DFT results

| formula | symmetry | system | theory | remark | result |
|---|---|---|---|---|---|
| HfZrO4 | Pc | N on O's site, polar orthorhombic phase, Hf and Zr in alternate (001) planes, charge +1, on the O site with 2 Hf at 2.04 to 2.13 Å and 1 Zr at 2.17 Å | r2SCAN | such values missed their lab check, which had only other elements | ΔEB(Zr 3d) w.r.t. perfect bulk (initial-state approx., 1 atom, 2.3 Å from defect center) 0.12 eV; ΔEB(Zr 3d) w.r.t. perfect bulk (initial-state approx., 1 atom, 2.9 Å from defect center) 0.03 eV |
| monoclinic ZrO2 | P21/c | Cl on O's site, charge -1, on the O site with 3 Zr at 2.05 to 2.16 Å | r2SCAN | such values missed their lab check, which had only other elements | initial-state Zr 3d ΔBE referenced to the defect-free host (1 atom, distance to defect center 2.4 Å, algebraic minimum over 2 nonequivalent sites at that distance) -0.96 eV; initial-state Zr 3d core-level binding energy shift relative to the pristine crystal for an atom 2.4 Å from the defect center (higher value of 2 inequivalent site types at that distance) 0.00 eV; ΔEB(Zr 3d) w.r.t. perfect bulk (initial-state approx., 1 atom, 2.6 Å from defect center) 0.06 eV; ΔEB(Zr 3d) w.r.t. perfect bulk (initial-state approx., 1 atom, 3.2 Å from defect center) -0.10 eV; ΔEB(Zr 3d) w.r.t. perfect bulk (initial-state approx., 1 atom, 3.3 Å from defect center) -0.04 eV; ΔEB(Zr 3d) w.r.t. perfect bulk (initial-state approx., 1 atom, 3.5 Å from defect center) -0.26 eV |